First-principles data

- beta-BeO: sX-LDA theoretical lowest direct bandgap 8.910 eV; vs experiment: BeO (P63mc): band gap = 10.6 eV
- TaNb₂ (C2/m): DFT (PBEsol) (remark: doubtful: it relaxed to a cell whose proportions differ from the given one's by over 8%; without LO-TO splitting) highest optical phonon frequency at Γ 196 1/cm